NiBa₃O₄ [R-3c], Lu_Ba center, 1 in every 12 substituted; hybrid DFT (HSE06); calculated highest occupied to lowest unoccupied eigenvalue gap 2.300 eV; total magnetic moment per cell 7 μB; highest spin moment of any atom 1.532 μB
GaIn₅As₄Sb₂ [P3m1]; DFT (r2SCAN); calculated highest occupied to lowest unoccupied eigenvalue gap 0.000 eV
In₃AgSb₂Te₂ [P-4m2], Bi_Te center, 25% Bi substitution; DFT (LDA); calculated highest occupied to lowest unoccupied eigenvalue gap 0.000 eV
2H-WTe₂ [P6₃/mmc], Sn_W center, 1 in every 8 substituted; r2SCAN+rVV10; calculated highest occupied to lowest unoccupied eigenvalue gap 0.000 eV
AlIn₃NP₃ [Cm], neutral Al_In center (site 2 of 6), 48-atom supercell; r2SCAN+rVV10; calculated highest occupied to lowest unoccupied eigenvalue gap 0.000 eV
Sn₂Ge₅Si [Pmm2]; vdW-DF2; calculated highest occupied to lowest unoccupied eigenvalue gap 0.000 eV
TiSi2-type Al₂Ru; MS0; calculated highest occupied to lowest unoccupied eigenvalue gap 0.197 eV
RbGeBr₂I [P2₁/m], neutral I_Ge center, 30-atom supercell; DD-r2SCANH; calculated highest occupied to lowest unoccupied eigenvalue gap 2.111 eV; total magnetic moment per cell 1 μB; highest spin moment of any atom 0.188 μB